Calculated properties

| Compound | Symmetry | System | Functional | Result |
|---|---|---|---|---|
| Ti3Nb3Rh4Cu4Al2 | Fmm2 | - | r2SCAN | electronic DOS in a window of about ±0.4 eV centered on the Fermi energy 0.722 states/eV per atom; E_mix (ref. Ti3Rh2Cu2Al and Nb3Rh2Cu2Al, both Pmm2) -2.881 meV per atom |
| NbWGeSi3 | P4mm | - | vdW-DF3-opt1 | electronic DOS in a window of about ±0.4 eV centered on the Fermi energy 0.261 states/eV per atom |
| Y4RuIr | C2/c | neutral Ru vacancy, 24-atom cell | LDA | electronic DOS in a window of about ±0.4 eV centered on the Fermi energy 0.951 states/eV per atom |
| B2 NiAl | - | zinc substitutional on aluminum, 25% Zn substitution | r2SCAN | electronic DOS in a window of about ±0.4 eV centered on the Fermi energy 0.482 states/eV per atom |
| Au4In3Sb | Pmm2 | silver substitutional on gold (next to 2 Au, 3 In and 4 Sb), 1/16 substitution | PBEsol | electronic DOS in a window of about ±0.4 eV centered on the Fermi energy 0.336 states/eV per atom |
| TaRu3IrCo3 | P-4m2 | neutral Co vacancy (next to 4 Co, 4 Ir and 4 Ru), 32-atom cell | r2SCAN | electronic DOS in a window of about ±0.4 eV centered on the Fermi energy 1.102 states/eV per atom |
| CaCoGa4 | Cmcm | germanium substitutional on gallium (4-fold site), 6.25% Ge substitution | r2SCAN | electronic DOS in a window of about ±0.4 eV centered on the Fermi energy 0.452 states/eV per atom |
| TaNbWAl9 | Fmm2 | Cd substituting for Al (next to 8 Al, 2 Nb, 1 Ta and 1 W), 1 in 27 | PBEsol | electronic DOS in a window of about ±0.4 eV centered on the Fermi energy 0.278 states/eV per atom |
| Ti2AlSn | P4/mmm | - | OFR2 | electronic DOS in a window of about ±0.4 eV centered on the Fermi energy 0.725 states/eV per atom |
| beta1-Ni3Si | - | - | PBEsol | electronic DOS in a window of about ±0.4 eV centered on the Fermi energy 0.623 states/eV per atom |
| Zr4AsS5 | C2/m | - | TM | electronic DOS in a window of about ±0.4 eV centered on the Fermi energy 0.428 states/eV per atom |
| Ag2InSe2S | Cc | - | HSE06 | electronic DOS in a window of about ±0.4 eV centered on the Fermi energy 0.453 states/eV per atom |